| Compound | Space group | Method | Refractive index extrapolated to infinite wavelength | High-frequency dielectric constant ε_∞ | Index of refraction at 589 nm | Long-wavelength birefringence | Birefringence at a wavelength of 589 nm | Abbe value |
|---|---|---|---|---|---|---|---|---|
| Cs2Pm2ZrS6 | C2/m | r2SCAN+rVV10 shifted to the HSE06 gap | 2.23 | 4.97 | 2.37 | 0.143 | 0.197 | 10 |
| SrMnF6 | R-3m | r2SCAN+U shifted to the HSE06 gap | 1.64 | 2.68 | 1.66 | 0.043 | 0.045 | 40 |